Relaxed structures from a DFT study of interstitial Cu at the Cd core of the 30° Shockley partial in CdTe (F-43m)

They can include metastable forms and reference structures, such as a clean host or a free molecule. Learned potentials proposed many of the starting structures, and made any amorphous part.

The defect in the dipole's cell (Cd288CuTe288, charge -1), relaxed in r2SCAN:
577
Lattice="24.8616 -22.7179 1.0841 23.4425 22.7179 -1.3517 0 0 18.5481" pbc="T T T"
Cd 33.179 11.875 -0.664
Te 30.518 10.89 -0.56
Cd 17.077 11.768 -0.557
Te 27.889 7.09 -0.471
Cd 22.483 8.004 -0.462
Cd 30.549 8.061 -0.545
Te 22.473 10.85 -0.495
Cd 25.149 11.808 -0.497
Te 17.111 14.628 -0.541
Te 25.168 14.648 -0.462
Cd 19.802 15.562 -0.468
Cd 27.846 15.62 -0.508
Cd 27.969 4.255 -0.37
Te 19.866 18.411 -0.368
Te 27.892 18.454 -0.416
Cd 22.557 19.382 -0.358
Cd 17.448 0.38 -0.065
Cd 25.533 0.473 -0.145
Te 20.359 -4.244 0.122
Cd 23.019 -3.304 0.051
Cd 31.101 -3.33 0.09
Te 36.629 -4.208 0.178
Te 17.767 -8.027 0.345
Cd 36.597 -7.08 0.308
Cd 15.045 -3.242 0.343
Cd 12.416 -7.069 0.614
Cd 39.341 -3.347 0.602
Te 9.736 -8.026 0.732
Te 12.399 -4.273 0.69
Cd 7.131 -3.271 0.85
Te 39.587 -0.519 0.926
Te 47.565 -0.49 0.878
Te 7.228 -0.438 0.965
Cd 44.907 0.467 0.96
Cd 4.593 0.51 1.093
Te 4.862 3.344 1.333
Cd 7.585 4.264 1.337
Cd 39.819 4.313 1.341
Te 37.094 3.6 1.396
Te 7.646 7.117 1.438
Te 39.913 7.141 1.413
Cd 10.365 7.992 1.546
Te 13.112 3.185 1.61
Cd 34.543 8.122 1.64
Te 34.53 10.942 1.645
Cd 13.062 11.804 1.631
Cd 37.198 0.765 1.721
Te 15.755 7.041 1.724
Cd 15.771 4.174 1.773
Te 31.904 7.107 1.767
Cd 18.435 7.979 1.808
Cd 26.526 8.034 1.842
Te 18.438 10.836 1.765
Te 26.5 10.871 1.819
Cd 21.118 11.781 1.821
Cd 29.171 11.839 1.762
Te 21.148 14.629 1.849
Te 29.177 14.669 1.803
Te 21.264 3.305 1.922
Te 29.334 3.297 1.948
Cd 31.98 4.276 1.859
Te 23.856 7.084 1.861
Cd 23.829 15.59 1.859
Cd 26.572 19.41 1.91
Te 34.754 -0.522 2.026
Cd 13.592 0.313 1.983
Cd 23.93 4.243 1.952
Te 23.887 18.432 1.95
Te 18.873 -0.481 2.249
Te 26.9 -0.477 2.18
Cd 21.51 0.477 2.161
Cd 29.566 0.468 2.178
Te 32.482 -4.268 2.42
Te 24.387 -4.249 2.374
Cd 19.009 -3.305 2.447
Cd 27.057 -3.312 2.361
Cd 35.171 -3.337 2.439
Cd 24.355 -18.447 2.462
Te 24.452 -15.609 2.535
Cd 27.139 -14.656 2.503
Te 27.165 -11.813 2.522
Cd 29.853 -10.881 2.533
Te 21.783 -8.027 2.54
Te 29.842 -8.034 2.484
Cd 24.454 -7.083 2.479
Cd 32.53 -7.12 2.536
Te 21.668 -19.42 2.551
Cd 19.143 -14.629 2.628
Te 35.239 -11.858 2.612
Cd 21.813 -10.857 2.57
Te 37.937 -8.042 2.646
Te 16.371 -4.282 2.627
Te 19.139 -11.806 2.668
Cd 16.42 -7.093 2.673
Cd 13.77 -10.849 2.85
Te 13.752 -8.036 2.914
Cd 40.63 -7.129 2.858
Te 40.676 -4.269 2.951
Cd 43.392 -3.365 3.04
Cd 11.121 -3.271 3.036
Cd 8.407 -7.066 3.055
Te 8.436 -4.247 3.149
Te 11.184 -0.466 3.326
Te 43.565 -0.52 3.274
Cd 8.575 0.544 3.265
Te 3.26 -0.466 3.403
Cd 40.876 0.329 3.399
Cd 0.61 0.487 3.464
Te 41.062 3.233 3.656
Te 8.941 3.354 3.662
Cd 38.581 8.11 3.734
Cd 11.712 4.186 3.858
Cd 35.965 4.342 3.943
Te 11.693 7.054 3.888
Te 35.913 7.167 3.929
Cd 14.39 7.963 4.037
Te 14.399 10.836 3.963
Cd 33.175 11.886 3.963
Te 17.206 3.286 4.135
Te 19.811 7.073 4.14
Cd 30.546 8.061 4.081
Te 22.473 10.856 4.142
Te 30.517 10.891 4.072
Cd 17.084 11.769 4.079
Cd 25.15 11.811 4.138
Te 17.118 14.627 4.087
Cd 27.845 15.623 4.127
Cd 38.014 1.481 4.154
Te 33.352 3.288 4.158
Cd 19.876 4.226 4.229
Cd 27.967 4.258 4.248
Te 27.886 7.093 4.159
Cd 22.488 8.012 4.175
Te 25.168 14.651 4.172
Cd 19.807 15.561 4.171
Te 27.892 18.456 4.216
Te 25.308 3.305 4.278
Te 19.874 18.409 4.268
Cd 22.563 19.381 4.277
Te 14.901 -0.499 4.493
Te 22.876 -0.475 4.487
Te 30.964 -0.474 4.496
Cd 25.527 0.475 4.475
Cd 33.657 0.465 4.48
Cd 17.522 0.475 4.57
Cd 28.392 -18.434 4.738
Te 28.433 -4.247 4.688
Cd 23.027 -3.305 4.687
Cd 31.113 -3.31 4.727
Te 25.695 -19.396 4.766
Te 28.48 -15.59 4.817
Cd 31.181 -14.661 4.845
Cd 25.82 -10.869 4.839
Te 25.808 -8.028 4.8
Cd 28.488 -7.09 4.797
Te 20.371 -4.257 4.764
Te 36.602 -4.177 4.812
Cd 20.307 -18.469 4.864
Te 20.437 -15.631 4.938
Cd 23.116 -14.662 4.857
Te 23.142 -11.822 4.884
Te 31.208 -11.808 4.854
Cd 33.91 -10.901 4.931
Te 33.913 -8.034 4.862
Cd 20.432 -7.082 4.862
Cd 36.59 -7.05 4.94
Cd 15.026 -3.277 4.943
Cd 17.799 -10.862 4.996
Te 17.77 -8.044 4.985
Te 15.12 -11.793 5.154
Cd 12.418 -7.08 5.25
Te 12.393 -4.274 5.349
Cd 39.307 -3.358 5.286
Te 9.733 -8.018 5.367
Cd 7.132 -3.275 5.477
Te 47.581 -0.492 5.509
Te 7.243 -0.441 5.588
Cd 44.93 0.469 5.586
Cd 4.605 0.513 5.725
Cd 12.492 0.31 5.824
Te 39.561 -0.541 5.888
Te 4.872 3.345 5.965
Cd 7.6 4.26 5.993
Cd 39.862 4.352 6.018
Te 39.914 7.162 6.048
Te 7.652 7.114 6.082
Te 13.027 3.177 6.177
Cd 10.374 7.972 6.228
Cd 34.536 8.128 6.222
Te 34.529 10.942 6.265
Cd 13.057 11.81 6.266
Te 37.223 3.354 6.375
Cd 15.738 4.081 6.429
Cd 31.974 4.277 6.436
Te 15.731 6.978 6.364
Te 31.9 7.108 6.391
Cd 18.401 7.954 6.447
Te 18.427 10.816 6.402
Cd 29.169 11.837 6.393
Te 29.172 14.667 6.437
Te 23.858 7.085 6.496
Cd 26.527 8.035 6.474
Te 26.498 10.871 6.453
Cd 21.107 11.77 6.459
Te 21.146 14.62 6.487
Cd 23.827 15.587 6.495
Cd 26.576 19.41 6.546
Cu 37.377 0.739 6.555
Te 21.27 3.304 6.561
Te 29.327 3.302 6.566
Cd 23.935 4.245 6.583
Te 23.891 18.429 6.586
Te 26.886 -0.479 6.802
Te 35.128 -0.381 6.812
Cd 21.52 0.474 6.792
Cd 29.542 0.471 6.763
Te 18.882 -0.475 6.88
Te 24.388 -4.247 7.013
Cd 27.059 -3.312 6.995
Cd 24.362 -18.441 7.081
Cd 27.144 -14.645 7.134
Te 29.864 -8.012 7.118
Cd 24.454 -7.082 7.115
Te 32.531 -4.221 7.051
Cd 18.992 -3.303 7.066
Cd 35.205 -3.219 7.091
Te 21.676 -19.415 7.155
Te 24.457 -15.602 7.166
Te 27.175 -11.801 7.155
Cd 21.814 -10.855 7.206
Cd 29.862 -10.861 7.166
Te 21.783 -8.026 7.18
Cd 32.553 -7.078 7.164
Cd 19.156 -14.631 7.269
Te 35.241 -11.87 7.26
Te 19.14 -11.807 7.308
Te 37.937 -8.038 7.273
Cd 16.419 -7.079 7.299
Te 16.357 -4.272 7.255
Cd 13.77 -10.849 7.481
Cd 40.641 -7.164 7.496
Te 13.754 -8.037 7.551
Te 40.704 -4.309 7.585
Cd 8.4 -7.067 7.694
Cd 43.406 -3.368 7.677
Cd 11.081 -3.211 7.665
Te 8.42 -4.251 7.786
Te 43.658 -0.527 7.926
Cd 8.642 0.44 7.901
Te 3.268 -0.465 8.034
Cd 0.618 0.489 8.098
Cd 41.061 0.519 8.052
Te 11.23 -0.478 8.153
Te 8.923 3.294 8.309
Te 41.199 3.336 8.295
Cd 38.589 8.119 8.375
Cd 11.697 4.044 8.517
Te 11.702 6.96 8.541
Te 35.892 7.241 8.55
Cd 35.813 4.452 8.618
Te 14.394 10.825 8.593
Cd 33.174 11.877 8.588
Cd 14.373 7.951 8.661
Cd 30.543 8.06 8.707
Te 30.514 10.89 8.705
Cd 17.081 11.754 8.718
Te 17.122 14.613 8.733
Te 17.192 3.233 8.778
Te 33.263 3.314 8.796
Te 19.805 7.059 8.769
Te 27.882 7.095 8.793
Cd 22.479 8.004 8.806
Te 22.471 10.849 8.777
Cd 25.146 11.809 8.772
Te 25.167 14.649 8.808
Cd 19.81 15.556 8.81
Cd 27.843 15.623 8.762
Te 25.305 3.305 8.911
Cd 19.845 4.208 8.854
Cd 27.962 4.26 8.868
Te 19.881 18.405 8.908
Te 27.892 18.456 8.855
Cd 22.572 19.376 8.916
Te 14.859 -0.553 8.959
Cd 33.531 0.483 8.985
Te 22.871 -0.473 9.127
Te 30.893 -0.492 9.1
Cd 25.525 0.475 9.106
Cd 17.444 0.378 9.206
Te 28.433 -4.249 9.323
Cd 23.018 -3.304 9.322
Cd 31.116 -3.328 9.347
Te 25.693 -19.392 9.393
Cd 28.391 -18.434 9.366
Te 28.477 -15.588 9.45
Te 25.813 -8.022 9.435
Cd 28.493 -7.091 9.43
Te 20.358 -4.245 9.394
Te 36.624 -4.186 9.444
Cd 20.431 -18.427 9.504
Cd 31.174 -14.653 9.476
Cd 23.148 -14.64 9.495
Te 23.154 -11.806 9.521
Te 31.208 -11.8 9.488
Cd 25.834 -10.861 9.475
Te 33.915 -8.018 9.496
Cd 20.428 -7.071 9.498
Te 20.47 -15.598 9.581
Cd 17.797 -10.85 9.63
Cd 33.905 -10.881 9.559
Te 17.765 -8.032 9.617
Cd 36.601 -7.062 9.576
Cd 15.043 -3.244 9.615
Te 15.119 -11.784 9.79
Cd 12.414 -7.071 9.884
Cd 39.33 -3.383 9.893
Te 9.733 -8.025 9.998
Te 12.396 -4.274 9.962
Cd 7.129 -3.266 10.119
Te 47.618 -0.499 10.159
Te 7.231 -0.434 10.237
Cd 44.978 0.473 10.248
Te 39.611 -0.517 10.3
Cd 4.596 0.515 10.364
Te 4.86 3.348 10.601
Cd 7.584 4.266 10.608
Cd 39.953 4.381 10.617
Cd 37.213 0.757 10.744
Te 7.647 7.12 10.71
Te 39.919 7.187 10.69
Cd 10.365 7.993 10.818
Te 13.111 3.185 10.884
Te 37.251 3.513 10.876
Cd 34.524 8.149 10.875
Te 34.522 10.96 10.904
Cd 13.064 11.802 10.902
Cd 15.771 4.172 11.048
Te 15.755 7.04 10.997
Te 31.888 7.125 11.03
Te 18.441 10.829 11.042
Cd 29.165 11.843 11.024
Cd 31.918 4.299 11.092
Te 23.849 7.085 11.131
Cd 18.437 7.973 11.084
Cd 26.517 8.038 11.106
Te 26.495 10.874 11.089
Cd 21.121 11.775 11.097
Te 21.154 14.623 11.126
Te 29.175 14.673 11.073
Cd 23.836 15.585 11.136
Te 21.256 3.305 11.191
Te 29.29 3.303 11.207
Cd 23.921 4.245 11.212
Te 23.897 18.426 11.228
Cd 26.58 19.408 11.186
Cd 13.593 0.313 11.257
Te 26.878 -0.48 11.435
Te 34.848 -0.495 11.395
Cd 21.504 0.477 11.427
Cd 29.532 0.477 11.397
Te 18.867 -0.482 11.52
Te 24.385 -4.247 11.645
Cd 27.056 -3.314 11.629
Cd 24.4 -18.435 11.731
Te 32.501 -4.249 11.691
Cd 19.007 -3.305 11.719
Cd 35.198 -3.346 11.729
Te 21.72 -19.412 11.815
Te 24.469 -15.597 11.808
Cd 27.155 -14.646 11.776
Te 27.176 -11.803 11.794
Cd 29.863 -10.87 11.806
Cd 21.818 -10.849 11.842
Te 21.784 -8.021 11.813
Te 29.854 -8.022 11.757
Cd 24.456 -7.081 11.75
Cd 32.543 -7.107 11.808
Cd 19.164 -14.614 11.905
Te 35.24 -11.856 11.883
Te 19.142 -11.794 11.942
Te 37.942 -8.043 11.912
Cd 16.419 -7.092 11.944
Te 16.37 -4.282 11.899
Cd 13.768 -10.846 12.12
Cd 40.64 -7.151 12.129
Te 13.751 -8.034 12.186
Te 40.701 -4.289 12.215
Cd 8.402 -7.056 12.317
Cd 43.411 -3.36 12.309
Cd 11.121 -3.27 12.309
Te 8.434 -4.239 12.419
Te 43.595 -0.511 12.536
Cd 8.575 0.545 12.54
Te 11.185 -0.465 12.601
Cd 40.975 0.519 12.61
Te 3.283 -0.469 12.681
Cd 0.64 0.491 12.749
Te 41.179 3.33 12.927
Te 8.939 3.355 12.935
Cd 38.575 8.122 13.021
Cd 11.711 4.186 13.132
Cd 35.84 4.419 13.181
Te 11.693 7.053 13.161
Te 35.885 7.223 13.178
Te 14.4 10.834 13.235
Cd 33.159 11.914 13.214
Cd 14.391 7.96 13.311
Cd 30.524 8.077 13.342
Te 30.508 10.904 13.34
Te 17.208 3.286 13.41
Te 33.264 3.336 13.42
Te 19.813 7.072 13.418
Te 27.87 7.101 13.428
Te 22.476 10.853 13.42
Cd 17.086 11.762 13.355
Cd 25.153 11.808 13.416
Te 17.124 14.62 13.362
Cd 19.813 15.56 13.444
Cd 27.849 15.62 13.404
Te 25.28 3.303 13.546
Cd 19.879 4.224 13.506
Cd 27.928 4.268 13.508
Cd 22.49 8.008 13.453
Te 25.171 14.648 13.452
Te 19.881 18.409 13.539
Te 27.894 18.454 13.495
Cd 22.572 19.378 13.552
Te 30.863 -0.494 13.741
Cd 25.509 0.474 13.734
Cd 33.48 0.528 13.693
Te 14.903 -0.496 13.768
Te 22.861 -0.478 13.756
Cd 17.525 0.476 13.846
Te 25.71 -19.392 14.047
Cd 28.405 -18.431 14.016
Te 20.367 -4.256 14.037
Te 28.424 -4.252 13.961
Cd 23.023 -3.307 13.959
Cd 31.106 -3.331 13.992
Cd 20.422 -18.431 14.138
Te 28.486 -15.587 14.092
Cd 31.187 -14.66 14.119
Cd 23.144 -14.643 14.131
Te 31.211 -11.807 14.128
Cd 25.83 -10.863 14.112
Te 25.808 -8.024 14.072
Te 33.914 -8.035 14.137
Cd 20.431 -7.081 14.135
Cd 28.487 -7.094 14.068
Te 36.62 -4.199 14.094
Te 20.464 -15.6 14.216
Te 23.151 -11.808 14.158
Cd 33.912 -10.903 14.204
Cd 36.599 -7.08 14.216
Cd 15.028 -3.274 14.216
Cd 17.797 -10.857 14.27
Te 17.768 -8.039 14.258
Te 15.115 -11.782 14.429
Cd 12.42 -7.076 14.523
Cd 39.327 -3.372 14.53
Te 9.728 -7.994 14.632
Te 12.395 -4.27 14.622
Cd 7.135 -3.277 14.754
Te 47.597 -0.495 14.782
Te 39.583 -0.504 14.899
Te 7.249 -0.442 14.867
Cd 44.953 0.476 14.852
Cd 4.612 0.512 15.011
Cd 12.492 0.311 15.099
Te 4.873 3.345 15.248
Cd 7.601 4.258 15.27
Cd 39.943 4.377 15.265
Te 39.916 7.185 15.327
Te 7.652 7.112 15.358
Cd 37.215 0.78 15.501
Te 13.028 3.178 15.451
Te 37.231 3.535 15.483
Cd 10.374 7.969 15.502
Cd 34.493 8.202 15.462
Te 34.514 11.004 15.523
Cd 13.058 11.799 15.541
Te 15.732 6.978 15.639
Cd 15.74 4.081 15.705
Cd 31.888 4.313 15.717
Te 31.877 7.138 15.656
Cd 18.403 7.954 15.725
Te 18.428 10.818 15.681
Te 26.502 10.869 15.732
Cd 21.109 11.77 15.735
Cd 29.172 11.836 15.675
Te 29.175 14.666 15.716
Te 21.272 3.303 15.841
Te 29.269 3.304 15.833
Te 23.86 7.082 15.775
Cd 26.53 8.032 15.759
Te 21.146 14.621 15.764
Cd 23.828 15.586 15.773
Cd 26.576 19.408 15.824
Cd 23.937 4.242 15.87
Te 23.889 18.429 15.867
Te 34.839 -0.5 16.025
Cd 29.483 0.477 16.032
Te 26.841 -0.489 16.07
Cd 21.525 0.473 16.072
Te 18.886 -0.473 16.156
Te 24.379 -4.252 16.286
Te 32.492 -4.251 16.33
Cd 18.995 -3.301 16.341
Cd 27.05 -3.32 16.27
Cd 24.386 -18.438 16.37
Te 24.463 -15.601 16.444
Cd 27.149 -14.648 16.411
Te 27.172 -11.805 16.431
Cd 29.859 -10.873 16.441
Te 29.85 -8.025 16.393
Cd 24.451 -7.085 16.389
Cd 32.538 -7.109 16.443
Cd 35.189 -3.36 16.383
Te 21.704 -19.412 16.453
Cd 19.161 -14.618 16.545
Te 35.24 -11.874 16.534
Cd 21.816 -10.852 16.481
Te 21.78 -8.024 16.455
Te 16.359 -4.267 16.53
Te 19.141 -11.797 16.582
Te 37.939 -8.05 16.552
Cd 16.422 -7.073 16.575
Cd 13.773 -10.839 16.762
Te 13.757 -8.026 16.826
Cd 40.639 -7.16 16.76
Te 40.699 -4.302 16.838
Cd 43.404 -3.366 16.942
Cd 11.083 -3.21 16.941
Cd 8.404 -7.068 16.975
Te 8.423 -4.251 17.064
Te 43.617 -0.521 17.154
Cd 8.645 0.438 17.181
Cd 40.998 0.486 17.225
Te 3.261 -0.467 17.313
Te 11.234 -0.478 17.43
Cd 0.609 0.486 17.385
Te 8.925 3.292 17.586
Te 41.157 3.307 17.567
Cd 35.757 4.575 17.7
Cd 38.587 8.121 17.668
Cd 11.698 4.044 17.792
Te 11.703 6.96 17.816
Te 35.857 7.349 17.78
Cd 14.373 7.951 17.936
Te 14.394 10.826 17.871
Te 33.24 3.355 18.024
Te 19.808 7.06 18.047
Te 17.195 3.235 18.054
Cd 19.848 4.209 18.134
Te 14.864 -0.552 18.235
Te 25.31 3.303 18.198
Cd 33.422 0.543 18.287
Te 22.876 -0.472 18.409
Te 30.817 -0.499 18.361
Cd 28.389 -18.438 18.65
Te 28.419 -4.258 18.598
Te 25.691 -19.396 18.688
Te 28.474 -15.593 18.729
Te 25.804 -8.03 18.71
Cd 28.483 -7.099 18.707
Cd 20.389 -18.444 18.778
Cd 31.172 -14.659 18.752
Cd 23.136 -14.65 18.768
Te 23.147 -11.814 18.795
Te 31.204 -11.807 18.765
Cd 25.826 -10.869 18.75
Cd 33.902 -10.892 18.835
Te 33.909 -8.03 18.773
Cd 20.43 -7.069 18.775
Te 20.458 -15.611 18.853
Cd 17.8 -10.845 18.908
Te 15.123 -11.777 19.067
